Mn5Al8 in R3m, Ni substituting for Mn (next to 8 Al and 4 Mn), 1 in 10 by PET-OMat-S (machine-learned potential) → ΔE_sub -0.41 eV
L12 TiAl3 in Pm-3m, Mg substituting for Al, 1 in 24 by r²SCAN → ΔE_sub 0.54 eV
BeSe in P-3m1, no. 164, As at the Se position (As_{Se}), 1/18 substitution by rMS-RPBEl (remark: doubtful: it includes the strain energy of another functional's geometry) → ΔE_sub 2.51 eV
Ni3Pd3GeSi5 in P4mm, no. 99, Pt at the Ni position (Pt_{Ni}) (site 2 of 3), 1/12 substitution by PET-OMat-S (machine-learned potential) → ΔE_sub -0.38 eV
Al3B5P5As3 in P3m1, Se substituting for P (site 1 of 5), 1 in 15 by HSE (remark: doubtful: the cells may differ in a second way, such as a distortion that only some of them made, so their differences needn't come from the stated change) → ΔE_sub 1.58 eV
NiSiP2 in P3m1, Ga substituting for Si, 1 in 9 by r²SCAN → ΔE_sub -0.06 eV
double perovskite InBa2SbO6, Hg at the In position (Hg_{In}), 1/4 substitution by GGA-PBEsol → ΔE_sub 4.86 eV
ZrS2 in P63mc, no. 186, Hf at the Zr position (Hf_{Zr}), 1/8 substitution by HSE06+D3(BJ) (remark: doubtful: it includes the strain energy of another functional's geometry) → ΔE_sub -0.06 eV
B2 VRu in Pm-3m, Au substituting for V, 1 in 16 by r2SCAN+rVV10 → ΔE_sub 0.47 eV
CdSiP2 in I-42d, Sb substituting for P, 1 in 16 by HSE → ΔE_sub 1.01 eV
MoVTi2C4 in R3m, no. 160, Al at the Ti position (Al_{Ti}) (site 1 of 2), 1/8 substitution by SevenNet-0 (machine-learned potential) (remark: doubtful: the cells may differ in a second way, such as a distortion that only some of them made, so their differences needn't come from the stated change) → ΔE_sub 2.61 eV
Ruddlesden-Popper Fe2Sr3O6 in I4/mmm, no. 139, Mn at the Fe position (Mn_{Fe}), 1/8 substitution by GGA-PBEsol (remark: not the ground state) → ΔE_sub -0.97 eV
Cu2IrMg3 in P-3m1, no. 164, Ni at the Cu position (Ni_{Cu}) (site 3 of 3), 1/12 substitution by r²SCAN → ΔE_sub 0.02 eV
A15 SnMo3 in Pm-3n, no. 223, Ta at the Sn position (Ta_{Sn}), 1/8 substitution by optB88-vdW (remark: doubtful: it includes the strain energy of another functional's geometry) → ΔE_sub -0.78 eV
α-SnS in Pnma, Rh substituting for Sn, 1 in 16 by GGA-PBEsol → ΔE_sub 1.45 eV
tetrataenite (FeNi), Sn at the Fe position (Sn_{Fe}), 1/16 substitution by SevenNet-l3i5 (machine-learned potential) → ΔE_sub 0.33 eV
Co3PdN in Pm-3m, Ni substituting for Pd, 1 in 8 by r²SCAN → ΔE_sub 0.42 eV
Mo5Nb4 in P-3m1, no. 164, Ta at the Nb position (Ta_{Nb}) (next to 8 Mo and 6 Nb), 1/16 substitution by HSE → ΔE_sub -0.19 eV
Ag3NbSe2Te2 in Cmm2, Zn substituting for Ag (site 2 of 2), 1 in 12 by GGA-PBEsol → ΔE_sub 0.25 eV
Co2AlSi2 in P-3m1, Li substituting for Al, 1 in 6 by HSE (remark: doubtful: it includes the strain energy of another functional's geometry) → ΔE_sub 1.41 eV
Sn2Pd4CaSr in P-6m2, no. 187, Ba at the Ca position (Ba_{Ca}), 1/4 substitution by BEEF-vdW (remark: doubtful: it includes the strain energy of another functional's geometry) → ΔE_sub 0.53 eV
Sr3MgV2O9 in P-3m1, Mo substituting for V, 1 in 6 by r2SCAN+rVV10 (remark: doubtful: it includes the strain energy of another functional's geometry) → ΔE_sub 1.16 eV
Al5Ni2CoRu2 in P4/mmm, no. 123, Ir at the Ru position (Ir_{Ru}), 1/8 substitution by PET-OMat-S (machine-learned potential) → ΔE_sub -0.87 eV
Mo2Si in I4/mcm, no. 140, Nb at the Mo position (Nb_{Mo}), 1/16 substitution by GGA-PBEsol → ΔE_sub -0.39 eV
ZnCd6MgSe8 in I-4m2, no. 119, As at the Se position (As_{Se}) (next to 3 Cd and 1 Mg), 1/16 substitution by SevenNet-l3i5 (machine-learned potential) (remark: doubtful) → ΔE_sub 1.69 eV
In3Pd2 in P-3m1, no. 164, Be at the Pd position (Be_{Pd}), 1/18 substitution by r²SCAN (remark: doubtful) → ΔE_sub 2.03 eV
AlCu3Ag4 in R3m, no. 160, Au at the Ag position (Au_{Ag}) (site 1 of 4), 1/16 substitution by r²SCAN → ΔE_sub -0.31 eV
LaRh2GaGe in I4mm, In substituting for Ga, 1 in 5 by BLYP (remark: doubtful: it includes the strain energy of another functional's geometry) → ΔE_sub 0.93 eV
Sc2GeS in R-3m, As substituting for S, 1 in 7 by r2SCAN+rVV10 (remark: doubtful: it includes the strain energy of another functional's geometry) → ΔE_sub 1.59 eV
wurtz-stannite HgCu2SiSe4, Fe at the Hg position (Fe_{Hg}), 1/4 substitution by LDA (remark: doubtful: it includes the strain energy of another functional's geometry) → ΔE_sub 0.76 eV
PtS in P42/m, no. 84, Ir at the Pt position (Ir_{Pt}) (site 1 of 3), 1/16 substitution by PET-OMat-S (machine-learned potential) → ΔE_sub 1.21 eV
HfSrO3 in Cmcm, no. 63, Y at the Sr position (Y_{Sr}) (8-fold site), 1/8 substitution by r2SCAN+SOC → ΔE_sub 1.66 eV